First-principles data

MgHfZnIn (Pmmm) by r2SCAN → reflectance at 450 nm 51 %, reflectance at 550 nm 52 %, reflectance at 633 nm 53 %, reflectance at 650 nm 54 %
AuNbTa2 (P4/mmm, tetragonal) by r2SCAN → maximum ρλ over the transport axes 9.69 ×10⁻¹⁶ Ω m²
CaCuIn6 (P4/mmm, tetragonal) by r2SCAN → principal EFG component V_zz at the Ca site 1.11 ×10²¹ V/m², (V_xx − V_yy)/V_zz at the Ca site 0.00, modulus of the calcium nuclear quadrupole coupling e²Qq/h 1.10 MHz, highest Ca NQR frequency 0.235 MHz, principal EFG component V_zz at the Cu site 0.03 ×10²¹ V/m²
N2Ti3Zn (P63/mmc, hexagonal) by r2SCAN → L* value 79, CIE 1976 a* coordinate 0.00, b* value -3, CIELAB chroma C* 3
Ag9SrZn3 (C2/m, monoclinic) by r2SCAN → D(E_F) 0.31 per eV per atom
C20H20N6O8Zn (P-1, triclinic) by r2SCAN+rVV10 → splitting of the top two valence bands 0.00 eV
GdYBr3 (C2/m) by r2SCAN+rVV10 → V/N 29.9 Å^3/atom
Pt2ScTi (Pmma, orthorhombic) by r2SCAN → principal EFG component V_zz at the Sc site 2.89 ×10²¹ V/m², (V_xx − V_yy)/V_zz at the Sc site 0.41, modulus of the scandium nuclear quadrupole coupling e²Qq/h 15.4 MHz, highest Sc NQR frequency 3.24 MHz, principal EFG component V_zz at the Ti site 0.69 ×10²¹ V/m², (V_xx − V_yy)/V_zz at the Ti site 0.20